Computed values

Within DFT (LDA), NaLiHgTe2 in I-4m2 (remark: doubtful: the gap is so narrow that the bands may be inverted) is found to have a harmonic average of the effective mass of holes over crystal directions of 0.482 m_0.

Within HLE17, In3Ga2P2As3 in Imm2 (-1.2% biaxial strain in the (010) plane) is found to have a calculated E_gap of 0.41 eV.